Computed values

1. W [#229], step edge parallel to [0$\bar{1}$1] (vicinal tilt toward (100)) between (211) terraces, no reconstruction, monolayer-high, from the (12 5 5) vicinal surface with 15.5 Å wide terraces: PBEsol reduction in step energy per period due to relaxation -6 meV, excess broken bonds over the flat terrace per repeat unit of the step edge (bond length ≤ 3.28 Å) 0.67, period along the step edge 4.46 Å, step height 1.29 Å